DFT results

In12C2P3N (P1), +1.2% biaxial strain in the (001) plane
functional: HSE03
theoretical VBM–CBM gap: 0.00 eV

NaF5 (I41/amd)
functional: r2SCAN+D3(BJ)
theoretical smallest valence-to-conduction band gap at the same k-point: 1.335 eV